DFT results

Formula, Case, Functional, Remark, Result
Sc–O bond rupture upon HF2⁻ attack on the Sc-silicate model compound Sc(OH)2(H2O)-OSi(OH)3 in aqueous media, "pathway with the entering group first bound to the metal, at 1 M etchant with 3 more explicit waters", PBE0-D3(BJ)/SMD//B3LYP-D4, "this method missed its lab check; includes the metal's uptake of water; the metal may hold too few waters; forms with a further bridge, which can be much lower, were left out", "Gibbs free energy of the third intermediate (bond intact, new non-water ligand on the metal) relative to the separated reactants at 25 °C -83.7 kJ mol⁻¹; free energy of the Sc–O bond-breaking transition state TS4 relative to the isolated reactants at 25 °C -63.6 kJ mol⁻¹; free energy of the product complex with respect to the isolated reactants at 25 °C -85.7 kJ mol⁻¹"
the aqueous cleavage of the V-O bond of VO(OH)2-OVO(OH)2 (a cluster model of V2O5) by H2O2 (keeping its O-O bond), "3 further explicit waters, etchant at 1 mol/L, a path on which the metal first binds the new group", ωB97M-V/C-PCM//B3LYP-D4, "this method missed its lab check; includes the metal's uptake of water; the metal may hold too few waters; forms with a further bridge, which can be much lower, were left out", "Gibbs free energy of the third intermediate (bond intact, new non-water ligand on the metal) relative to the separated reactants at 25 °C -2.7 kJ mol⁻¹; free energy of the V–O bond-breaking transition state TS4 relative to the isolated reactants at 25 °C 35.0 kJ mol⁻¹; free energy of the product complex with respect to the isolated reactants at 25 °C 20.3 kJ mol⁻¹"
Ga–As bond oxidation in Ga(OH)2(H2O)-AsH2 (GaAs model cluster) by aqueous HO2⁻, "1 M etchant, +3 explicit H2O, multi-step oxidation", PBE0-D3(BJ)/SMD//B3LYP-D4, this method missed its lab check; includes the metal's uptake of water; the metal may hold too few waters, "Gibbs energy of the third intermediate relative to the separated reactants (with the bond whole and a new group other than water on the metal after the oxidant has split, 25 °C) -266.6 kJ/mol; TS4 free energy relative to the separate reactants at 25 °C (Ga-As breaks, 2 H transfers) -258.8 kJ mol⁻¹"
Si–O bond cleavage in the low-k organosilicate cluster model Si(CH3)(OH)2–OSi(OH)3 by HF2⁻ with NH4⁺ in aqueous solution, "3 additional explicit water molecules, 1 M preassociated etchant, associative pathway", LC-ωPBE-D3(BJ)/SMD//B3LYP-D4, this method missed its lab check, Gibbs energy ΔG at 25 °C of the third intermediate (an adduct) referenced to infinitely separated reactants 53.5 kJ mol⁻¹; free energy of the product complex with respect to the isolated reactants at 25 °C 14.5 kJ mol⁻¹
"Ge–O bond-breaking reaction in acid hydrolysis of SiGe oxide with H3O⁺(aq), modeled by the Ge(OH)F2-OSiH3 cluster", "3 additional explicit H₂O, etchant at 1 mol L⁻¹, associative reaction path", ωB97M-V/C-PCM//B3LYP-D4, "this method missed its lab check; probably too high, as the hydronium must stay beside the bond", Gibbs energy ΔG at 25 °C of the third intermediate (an adduct) referenced to infinitely separated reactants 40.4 kJ mol⁻¹; free energy of the Ge–O bond-breaking transition state TS4 relative to the isolated reactants at 25 °C 60.3 kJ mol⁻¹; free energy of the product complex with respect to the isolated reactants at 25 °C 56.2 kJ mol⁻¹
the aqueous cleavage of the Si-O bond of SiF3-OZr(OH)3 (a cluster model of a silicate of Zr) by water, "3 further explicit waters, in pure water, associative path", ωB97M-V/SMD//B3LYP-D4, "this method missed its lab check; includes the metal's uptake of water; the metal may hold too few waters; forms with a further bridge, which can be much lower, were left out", "Gibbs energy ΔG at 25 °C of the third intermediate (an adduct) referenced to infinitely separated reactants -30.5 kJ mol⁻¹; G(INT4, adduct) − G(separated reactants) at 25 °C -23.0 kJ mol⁻¹; relative Gibbs energy of transition state 5 (Si–O scission, 25 °C, separated reactants = 0) -6.3 kJ mol⁻¹; free energy of the product complex with respect to the isolated reactants at 25 °C -44.7 kJ mol⁻¹"